Compound  Case  Theory  Remark  Result
gaseous SiF4(PMe3)  -  PBE0-D3(BJ)  -  dipole moment of the molecule, μ 7.03 D; ε_HOMO -7.80 eV; calculated HOMO–LUMO gap 7.27 eV; ZPE 332.3 kJ/mol; molar entropy under standard conditions of pressure, 298 K 452 J/(mol K); harmonic vibrational frequency of the most intense IR band 850 cm^-1
gaseous Si2H3  name: disilenyl radical  ωB97M-V without VV10//ωB97X-D3(BJ)  -  permanent dipole moment (PDM) 1.02 D
gaseous Hf(C16H34N2O2)(OiPr)2 (C16H34N2O2 has SMILES CN(CCN(C)CC([O-])C(C)(C)C)CC([O-])C(C)(C)C)  from the crystal with space group P-1, 2 formula units per primitive cell, hypothetical packing copied from the Ti analogue  rev-vdW-DF2  -  magnitude of the molecular dipole 4.65 D; Hf-O bond length (avg.) 1.994 Å; Hf-N bond length (avg.) 2.440 Å
an isolated pair of neutral K and Rb atoms  lowest electronic state found, positive if the Rb end is positive  scalar-relativistic r2SCAN  -  net electric dipole at a pair distance of 0.6 Å -0.05 D; net electric dipole at a pair distance of 0.7 Å 0.20 D; net electric dipole at a pair distance of 0.8 Å 0.20 D; net electric dipole at a pair distance of 0.9 Å 0.25 D; net electric dipole at a pair distance of 1 Å 0.80 D; net electric dipole at a pair distance of 1.1 Å 0.79 D
an isolated pair of neutral Ga and Ag atoms  lowest electronic state found, positive if the Ag end is positive  scalar-relativistic r2SCAN  -  net electric dipole at a pair distance of 1.3 Å -0.51 D; net electric dipole at a pair distance of 1.4 Å -1.07 D; net electric dipole at a pair distance of 1.5 Å -0.84 D; net electric dipole at a pair distance of 1.6 Å -0.65 D; net electric dipole at a pair distance of 1.8 Å -0.42 D; net electric dipole at a pair distance of 2 Å -0.37 D
gaseous Ni(CO)2(CNMe)  name: dicarbonyl(methyl isocyanide)nickel  ωB97M-V without VV10//ωB97X-D3(BJ)  -  permanent dipole moment (PDM) 5.79 D
gaseous Bi(NMe2)3  name: tris(dimethylamido)bismuth  ωB97M-V without VV10//ωB97X-D3(BJ)  -  permanent dipole moment (PDM) 1.22 D
gaseous RhBr3  -  PBE0-D3(BJ)  a ground state's spin is unsure  dipole moment of the molecule, μ 1.39 D; ε_HOMO -7.71 eV; calculated HOMO–LUMO gap 3.13 eV; ZPE 6.5 kJ/mol; molar entropy under standard conditions of pressure, 298 K 364 J/(mol K); harmonic vibrational frequency of the most intense IR band 316 cm^-1
gaseous MoO(CH3O)(OH)Cl2  -  ωB97X-D3(BJ)  -  electric dipole magnitude 2.84 D
gaseous Rh(EtCp)(cod)  name: (1,5-cyclooctadiene)(ethylcyclopentadienyl)rhodium  ωB97M-V without VV10//ωB97X-D3(BJ)  -  permanent dipole moment (PDM) 0.40 D
free pair of neutral cadmium and tin atoms  lowest state identified, negative values mean the tin end is negative  scalar-relativistic r2SCAN  -  net electric dipole at a pair distance of 0.35 Å -0.91 D; net electric dipole at a pair distance of 0.4 Å -1.02 D; net electric dipole at a pair distance of 0.45 Å -1.19 D; net electric dipole at a pair distance of 0.5 Å -1.54 D; net electric dipole at a pair distance of 0.6 Å 0.60 D; net electric dipole at a pair distance of 0.7 Å 0.56 D
gaseous ZnH(tBu)  name: (tert-butyl)hydridozinc  ωB97M-V without VV10//ωB97X-D3(BJ)  -  permanent dipole moment (PDM) 0.37 D